First-principles data

compound  space group  case  functional  remark  result  experimental value
MgO  Fm-3m  +2.4% biaxial strain in the (001) plane  GGA-PBEsol  -  min. optical phonon freq. at Γ (imag. as negative) 318.2 1/cm; average high-frequency dielectric constant 3.209; n∞ (orientational average) 1.791; birefringence (ne − no) -0.025  unstrained MgO (Fm-3m): electronic permittivity 2.95 (table mostly at 300 K), refractive index 1.74 (mean index)
LuYZrTa  Pmm2  at 4 GPa  r²SCAN  -  maximum first-shell Zr–neighbour separation r_max 3.493 Å; volume change -4.699 %  -
ordered Mg₀.₇₅Zn₀.₂₅O  Pmmm, no. 47  -1% [100] uniaxial strain  PET-MAD-S 1.6 (machine-learned potential)  -  cell volume per atom 9.3 Å^3/atom  -
GaInCu₂O₄  C2/m, no. 12  -1% [001] uniaxial strain  r²SCAN  doubtful  reciprocal of the direction-averaged inverse hole effective mass 2.546 m_0  -
AgNO₃ (silver nitrate)  R3̄c, no. 167  -  r²SCAN  doubtful  conduction-band effective mass 3.21 m_0  -
ordered ZnSe₀.₅Te₀.₅  P3m1, no. 156  -  HSE06@PBE  -  computed Eg (direct) 1.361 eV  ZnSe0.5Te0.5 (alloy, F-43m): band gap 2.3 eV
AsNbO₄  Cmmm, no. 65  -  GW (G0W0 from PBE)  -  computed E_gap 0.72 eV  -
GaLuSb  Imma, no. 74  -  GGA-PBE  -  cell volume per atom 24.6 Å^3/atom  -
WVCN  Pmn2₁, no. 31  -  PET-MAD-S 1.6 (machine-learned potential)  -  bulk modulus B 311 GPa  -
ordered Hf₀.₂₅Zr₀.₇₅O₂  Cmmm, no. 65  at 6 GPa  GGA-PBE  -  computed Eg (direct) 3.480 eV  -
BiSbCl₆  -  two-dimensional crystal  GGA-PBEsol  -  EA 4.33 eV  -
TiSc₃N₄  Pm3̄m, no. 221  -  r²SCAN  -  E_form -2.11 eV per atom  -
WHfO₅  Pmn2₁, no. 31  (010)-plane biaxial strain: +1%  LDA  -  direction-averaged in-plane stress σip (positive for tension) 4.191 GPa  -
Al₂Zr₄CN  P3̄1m, no. 162  -  r²SCAN  -  density of states within about 0.4 eV of the Fermi energy 0.336 states/eV per atom  -
InS (indium monosulfide)  -  two-dimensional crystal, biaxial strain ε∥ = -1.5%  GGA-PBEsol  -  energy relative to the unstrained structure 3.917 meV atom⁻¹; average in-plane stress (tensile positive) -1.297 N/m  -
Th₂P₂SeS  P2₁/m, no. 11  at 3 GPa  r²SCAN  -  a 8.041 Å; cell length b 3.991 Å; c 8.207 Å; ρ_calc 8.033 g/cc; ⟨dNN⟩ 2.838 Å; shortest P nearest-neighbour distance 2.614 Å  -